1. orthorhombic Si2CN4 (space group Aea2, #41), C-site Zr: r2SCAN (remark: this charge state isn't settled) nearest-neighbour Zr–N distance, charge state -1 1.90 Å, Zr displacement from the ideal lattice site, charge state -1 1.42 Å, nearest-neighbour Zr–N distance, charge state -2 1.91 Å, Zr displacement from the ideal lattice site, charge state -2 1.83 Å, nearest-neighbour Zr–N distance, charge state -4 1.92 Å, Zr displacement from the ideal lattice site, charge state -4 1.54 Å